DFT results

Calculations on an O dangling bond backed by one Hf near the amorphous HfO2/monolayer WSe2 interface (in the amorphous HfO2, 1.3 Å away from interface 1) with HSE06+D3(BJ) (remark: one site in one model; a metastable level; includes a wider rearrangement of the stack; this method missed its lab check; includes rebonding) yield a ΔQ between the relaxed geometries of charge states +1 and 0 of 11.1 amu^½ Å. Calculations on the Zn_Al–H_i pair in wurtzite aluminum nitride (space group P6_3mc) (M_tot = 1 μ_B at q = +1, M_tot = 0 μ_B at q = 0) with HISS yield a mass-weighted atomic displacement between the relaxed +1 and 0 charge states of 1.67 amu^½ Å and a largest single-atom relaxation between charge states +1 and 0 of 0.16 Å. With DD-r2SCAN, we obtain for Be on Ga's site next to a vacancy of Ga in wurtzite GaN (space group P63mc) (net spin 2 μB at charge +2 and 1 μB at charge +1) (remark: the same atoms are lower as another defect) a mass-weighted atomic displacement between the relaxed +2 and +1 charge states of 1.98 amu^½ Å and a largest single-atom relaxation between charge states +2 and +1 of 0.19 Å. With DD-r2SCAN, we obtain for the Al_Si–V_N pair in β-silicon nitride (space group P6_3/m) (N sublattice position coordinated by 3 Si atoms, mean separation 1.73 Å, total spin magnetization 0 μB (charge state +2), 1 μB (charge state +1)) (remark: one charge is never the lowest (negative U)) a mass-weighted atomic displacement between the relaxed +2 and +1 charge states of 3.92 amu^½ Å and a largest single-atom relaxation between charge states +2 and +1 of 0.46 Å.